Computed values

When Al1 Cd4 Ga3 Y4 [Imm2] is calculated with DFT (PBEsol), the volume is 21.7 Å³ per atom.
We ran HSE06 hybrid DFT on O-site P (next to 1 Fe and 3 Ti) in Fe1 O5 Ti2 [Cmcm] (1/30 substitution) and found that its theoretical gap between filled and empty levels is 0.558 eV, its net spin moment of the cell is 25 μB and its largest spin moment on one atom is 3.862 μB.
When Se-site S (site 1 of 2) in Bi1 Cu2 O2 Se2 Y1 [P4mm] (1/8 substitution) is calculated with optB88-vdW (remark: doubtful: it includes the strain energy of another functional's geometry), the substitution energy is -0.37 eV.
We ran HSE06 hybrid DFT on Ag-site Pb (site 1 of 2) in Ag2 As1 Cu1 S4 [I-4] (1/8 substitution) (remark: doubtful: it includes the strain energy of another functional's geometry) and found that its substitution energy is 1.28 eV.
We ran r2SCAN meta-GGA on Ni-site In in Ca2 N2 Ni1 [I4/mmm] (1/6 substitution) and found that its lattice constant a is 3.551 Å, its lattice constant c is 12.34 Å, its mean distance from the doped site to its 2 nearest neighbours is 1.990 Å and its change in volume per atom is 1.777 %.
We ran sX-LDA on a neutral missing N atom in C3 N1 [Cmmm] (32-atom supercell) (remark: doubtful: differences from other cells or methods may come from unequal k-meshes, smearings or other settings) and found that its largest spin moment on one atom is 2.044 μB.
When the (010) surface of Pb1 Se6 Sn5 [C2/m] (12.7 Å thick) is calculated with HSE06 hybrid DFT, the electron affinity is 3.80 eV.
We ran r2SCAN meta-GGA on the (010) surface of InAl2P2As [Cm] (8.0 Å film) and found that its surface energy is 0.84 J/m².
When an atomically thin sheet of H2 I1 La1 [R-3m] (2-layer) is calculated with r2SCAN+D3(BJ), the hole mass (harmonic mean over directions) is 2.090 m_e.
When Sb substituting for Te in Li2BaSiTe4 [I-42m] (1 in 16) is calculated with DFT (PBEsol), the theoretical widest gap near the Fermi level is 0.257 eV and the theoretical gap between filled and empty levels is 0.000 eV.
We ran DFT (PBEsol) on In-site Rh in zinc blende InN (1/16 substitution) and found that its theoretical gap between filled and empty levels is 0.000 eV.
When Ga2 In1 Nb4 Pd8 Tl1 [Fmmm] is calculated with HSE06 hybrid DFT (remark: doubtful: it includes the strain energy of another functional's geometry), the energy of mixing from Nb2Pd4InGa and Nb2Pd4TlGa in the Pmmm structure is 1.093 meV/atom.
We ran DFT (PBEsol) on Pd substituting for Nb in fergusonite LaNbO4 [C2/c] (1 in 4) and found that its net spin moment of the cell is 1 μB and its largest spin moment on one atom is 0.289 μB.
We ran r2SCAN+rVV10 on Ba3 Ni1 O4 [R-3c] and found that its largest spin moment on one atom is 1.377 μB.
We ran MS-PBEl on the (11-20) surface of Ti3Pt2NiSi3 [P3m1] (8.1 Å film) and found that its electron affinity is 3.89 eV.
When a neutral W-on-Nb antisite (site 4 of 6) in Nb14 Rh1 W1 [Cmmm] (32-atom supercell) is calculated with DFT (PBEsol), the density of states within about 0.4 eV of the Fermi level is 1.016 states/eV per atom.
When the (101) surface of Ag1 Sr5 Zn4 [P4/mmm] (3.7 Å thick) is calculated with optPBE-vdW, the work function is 3.10 eV.
When Hf-site Ti in Al5 Cr2 Hf1 [C2/m] (1/4 substitution) is calculated with DFT (PBEsol) (remark: doubtful), the density of states within about 0.4 eV of the Fermi level is 0.642 states/eV per atom, the spin polarisation near the Fermi level is -1.45 %, the net spin moment of the cell is 0.158 μB and the largest spin moment on one atom is 1.987 μB.
When the (101) surface of CuSn4 [P4/nbm] (8.6 Å film) is calculated with HSEsol (remark: doubtful), the density of states within about 0.2 eV of the Fermi level is 0.310 states/eV per atom.
When Sn-site In in O6 Sn1 Sr4 [R-3c] (1/4 substitution) is calculated with r2SCAN meta-GGA, the net spin moment of the cell is 1 μB and the largest spin moment on one atom is 0.118 μB.
When HfPdCuIn [F-43m] is calculated with r2SCAN meta-GGA, the volume is 16.8 Å³ per atom.
We ran EAM (force field) on the (001) surface of Cu1 Ni1 [C2/m] (12.7 Å thick) and found that its surface energy is 1.73 J/m².
We ran rMS-RPBEl on Si-site Bi (9-fold site) in ZrNiAl-type ScRuSi (1/9 substitution) (remark: doubtful: it includes the strain energy of another functional's geometry) and found that its substitution energy is 1.65 eV.
When the (10-10) surface of CaZnGe [P-62m] (17.9 Å film) is calculated with HISS, the work function is 2.84 eV.
When In2AlGaO6 [Cm] is calculated with DD-r2SCANH, the onset of strong absorption (10 per μm) is 5.908 eV, the reflectance at 589 nm is 7.627 %, the refractive index at 589 nm is 1.763, the extinction coefficient at 589 nm is 0.000, the refractive index at 193 nm is 2.032 and the extinction coefficient at 193 nm is 0.267.
When Ag1 Cu1 In2 S4 [I-42m] is calculated with DFT (PBEsol), the formation energy is -0.47 eV per atom.
When the (100) surface of K2 O4 Pt1 Rb1 [I-4m2] (6.3 Å thick) is calculated with HSE06 hybrid DFT, the work function is 4.43 eV.
We ran PET-OMAD-S (machine-learned potential) on Ta3W3Al2 [R32] and found that its bulk modulus is 205 GPa.
When a neutral missing Si atom (next to 3 C) in C3 Ge1 Si4 [Pmc2<sub>1</sub>] (32-atom supercell, referenced to the pure elements) is calculated with HSE06 hybrid DFT (remark: doubtful: it includes the strain energy of another functional's geometry), the formation energy is 3.97 eV.
When Cu4 Hg2 S1 Se1 Sn2 Te6 [Cm] is calculated with MACE-MPA-0 (machine-learned potential), the bulk modulus is 42 GPa.
When awaruite (Ni<sub>3</sub>Fe) is calculated with HSE06 hybrid DFT, the density of states within about 0.4 eV of the Fermi level is 0.256 states/eV per atom, the spin polarisation near the Fermi level is -18.08 % and the largest spin moment on one atom is 3.526 μB. Experimentally, it has an ordered moment of 3 μB (for Fe, ordered alloy, approximate value, neutron scattering).
We ran PBEsol+DMFT on Pd substituting for Mo in scheelite-type BaMoO4 [I41/a] (1 in 4) and found that its largest lasting moment of a d shell in the paramagnet is 0.037 μB and its largest instantaneous moment of a d shell is 1.298 μB.